Q: What does ωB97M-V/SMD//B3LYP-D4 give for the Si-Ge bond-breaking step in wet etching of SiGe (modeled by the Si(GeH$_3$)(OH)$_2$-GeH$_3$ cluster) by liquid water (associative pathway in pure water, 4 extra explicit H2O) (remark: this method missed its lab check; the change with temperature is unreliable; ωB97M-V's barriers for Ge and SiGe are far above those from measured etch rates)?
A: The largest free energy barrier at 80 °C measured from the reactants or any preceding minimum is 79.9 kJ mol⁻¹, the log10 of the reaction rate per bond in 1/s from the Eyring equation for pure water at 80 °C is 1.0, the largest free energy barrier at 160 °C measured from the reactants or any preceding minimum is 95.5 kJ mol⁻¹ and the log10 of the reaction rate per bond in 1/s from the Eyring equation for pure water at 160 °C is 1.4.

Task: estimate the ωB97M-V/SMD//B3LYP-D4 result for the splitting of the Si–O linkage of Si(OH)$_3$-OSi(NH$_2$)$_3$ (a molecular model of silicon oxynitride) by a molecule of H$_3$PO$_4$ in aqueous media (extra explicit waters: 3, etchant: 1 M, mechanism: associative) (remark: this method missed its lab check; the change with temperature is unreliable).
Answer: largest free energy barrier at 80 °C measured from the reactants or any preceding minimum 67.4 kJ mol⁻¹, common logarithm of the transition-state theory (TST) rate per bond per second in 1 molar etchant at 80 °C 2.9, largest free energy barrier at 160 °C measured from the reactants or any preceding minimum 74.4 kJ mol⁻¹ and common logarithm of the transition-state theory (TST) rate per bond per second in 1 molar etchant at 160 °C 4.0